[r2SCAN+rVV10] K3Ag3Bi2 (R-3m): magnetic moment per atom = 0.0 μB per atom
[DFT-r2SCAN] Y2O2S (Immm): magnetic moment per atom = 0.0 μB per atom
[DFT-r2SCAN] LaYNi3 (Aem2): magnetic moment per atom = 0.0 μB per atom
[HSE06+D3] defect chalcopyrite HgAl2Se4: magnetic moment per atom = 0.0 μB per atom
[DFT-r2SCAN] U2W3Si4 (P2_1/c): magnetic moment per atom = 0.5 μB per atom
[DFT-PBE] Y2In (P6_3/mmc): magnetic moment per atom = 0.1 μB per atom
[DFT-r2SCAN] Li2IrZn (F-43m): magnetic moment per atom = 0.0 μB per atom
[r2SCAN+rVV10] AgTaTe3 (Cmcm): magnetic moment per atom = 0.0 μB per atom
[DFT-r2SCAN] NaGaF4 (C2): magnetic moment per atom = 0.0 μB per atom
[DFT-PBEsol] LuPt2Si2 (C2/m): magnetic moment per atom = 0.0 μB per atom
[r2SCAN+rVV10] Th7Se8 (Fm-3m): magnetic moment per atom = 0.0 μB per atom
[DFT-r2SCAN] Sr3InP3 (Pnma): magnetic moment per atom = 0.0 μB per atom
[DFT-r2SCAN] Nb3Re (Fm-3m): magnetic moment per atom = 0.0 μB per atom
[DFT-r2SCAN] Rh5Ir3AuBe (P4mm): magnetic moment per atom = 0.0 μB per atom
[r2SCAN+rVV10] antifluorite Li2S: magnetic moment per atom = 0.0 μB per atom
[DFT-r2SCAN] Tb2Mo2C3 (C2/m) (remark: 4f moments left out): magnetic moment per atom = 0.0 μB per atom